First-principles data

When substitutional germanium on the gallium site adjacent to substitutional iron on the gallium site (Ge_Ga–Fe_Ga) in β-Ga2O3 (space group C2/m) (in its lowest form at each charge) is calculated with hybrid DFT (HSE06) (remark: not checked against measurements), the relaxation volume (charge 0) is 3.8 Å³.
When a native carbon interstitial adjacent to substitutional gallium on the silicon site (C_i–Ga_Si) in 4H-SiC (space group P6_3mc) (in its lowest form at each charge) is calculated with hybrid DFT (HSE06) (remark: not checked against measurements), the relaxation volume (charge 0) is 14.8 Å³, the slope of the formation energy with tensile biaxial strain in the (001) plane (charge 0) is -451 meV/%, the slope of the formation energy with tensile strain under uniaxial stress along [100] (charge 0, minimum over orientations) is -304 meV/% and the slope of the formation energy with tensile strain under uniaxial stress along [100] (charge 0, maximum over orientations) is -116 meV/%.
When the hydrogen interstitial adjacent to substitutional zinc on the aluminum site (H_i–Zn_Al) in α-Al2O3 (space group R-3c) (in its lowest form at each charge) is calculated with DFT (r2SCAN) (remark: not checked against measurements), the relaxation volume (charge 0) is 7.3 Å³, the slope of the formation energy with tensile biaxial strain in the (001) plane (charge 0) is -201 meV/%, the slope of the formation energy with tensile strain under uniaxial stress along [100] (charge 0, minimum over orientations) is -109 meV/% and the slope of the formation energy with tensile strain under uniaxial stress along [100] (charge 0, maximum over orientations) is -49 meV/%.
When substitutional zinc on the tin site adjacent to substitutional fluorine on the oxygen site (Zn_Sn–F_O) in rutile SnO2 (space group P4_2/mnm) (in its lowest form at each charge) is calculated with DD-r2SCAN (remark: not checked against measurements), the relaxation volume (charge -1, Fermi level at the valence band top) is 1.6 Å³, the relaxation volume (charge -1, Fermi level at the conduction band bottom) is -7.0 Å³, the slope of the formation energy with tensile biaxial strain in the (001) plane (charge -1, Fermi level at the valence band top) is -44 meV/% and the slope of the formation energy with tensile strain under uniaxial stress along [100] (charge -1, Fermi level at the valence band top) is -9 meV/%.